Simulation summary

PtCuGa4 in P4/mmm by SevenNet-l3i5 (machine-learned potential) → ΔEf -0.3 eV per atom
SrMg2Rh in Cmcm, Ca_{Mg} defect, 1/16 substitution by PBEsol → substitutional energy 0.3 eV